Computed values

We ran r2SCAN meta-GGA on Cs2MgCdP2 [P-4m2] and found that its lattice constant a is 4.522 Å and its cell parameter along the c axis is 8.682 Å.
We ran HSE06 hybrid DFT on a neutral vacancy on the Au sublattice (site 4 of 5) in Au14AgAl [P4/mmm] (32-atom cell, from the pure elements) (remark: doubtful: it includes the strain energy of another functional's geometry) and found that its defect formation energy is 0.6 eV.
We ran r2SCAN meta-GGA on a neutral O interstitial in Sr3Al2SnO9 [P-3m1] (45-atom cell) and found that its largest atomic shift in the host crystal is 0.657 Å.
When Cs2RbK2CuSb2 [R-3m] is calculated with vdW-DF3-opt2, the calculated widest band gap in the vicinity of the Fermi level is 1.057 eV and the calculated highest occupied to lowest unoccupied eigenvalue gap is 1.057 eV.